gaseous GeCl2Br2, name: dibromodichlorogermane; CCSD(T)//ωB97X-D3(BJ) (remark: not checked against measurements); adiabatic IE 10.59 eV; electron affinity at the fixed neutral geometry 0.92 eV; EA_adiab 2.05 eV; anion VDE 3.40 eV
HCp adsorbed on the molybdenum (110) surface; rev-vdW-DF2 (remark: this method missed its lab check); adsorbate binding energy (negative = attractive) -2.52 eV; E_f (vs. CH₄(g), H₂(g)) 3.48 eV
an isolated pair of neutral Si and Fe atoms, lowest electronic state found, head-on collision, by centre-of-mass energy; scalar-relativistic r2SCAN (remark: not checked against measurements); distance of closest approach at 1000 eV 0.4497 Å; distance of closest approach at 3000 eV 0.2974 Å
gas-phase dissociative electron attachment e⁻ + HfMeCl3 → HfCl3 + CH3⁻; r2SCAN-D4//ωB97X-D3(BJ) (remark: not checked against measurements); minimum energy thermochemically required for the reaction at 0 K 3.33 eV